SCAN+rVV10 predicts that the (010) face of monoclinic ordered Cd0.2Zn0.8Te (#8) (film 8.7 angstroms in thickness) has an ionization energy of 5.4 eV.
MACE-MPA-0 (machine-learned potential) gives Sc substituting for Ti in Ti2AlC MAX phase (P63/mmc) (1 in 16) a substitution energy of 0.6 eV.
HSE12s gives trigonal Mg6Ir2Ag (#164) a calculated band gap of 0.0 eV.
DFT (PBEsol) predicts that tetragonal Mg4PdAl (#97) (remark: without LO-TO splitting) has a top optical phonon of 331 cm-1.
HSEsol predicts that Pb8Se3S3Te2 (F222) (remark: doubtful: it includes the strain energy of another functional's geometry) has an energy of mixing from Pb4Se3Te and Pb4S3Te in the Fmmm structure of 13.58 meV/atom.
hybrid DFT (HSE06) predicts that a (100)-oriented film of Mg2TaN3 (film thickness ca. 10 Å, Miller–Bravais indices {11-20} in the hexagonal parent, Zn substitution at the outermost Mg positions) has an ionization energy of 6.6 eV.
r2SCAN+rVV10 gives tetragonal SrCoRuGe2 (#119) a density of states within about 0.2 eV of the Fermi level of 0.498 states/eV per atom.
r2SCAN+D3(BJ) gives trigonal In3Ga5Se6S2 (#156) a calculated widest gap near the Fermi level of 0.903 eV and a calculated gap between filled and empty levels of 0.903 eV.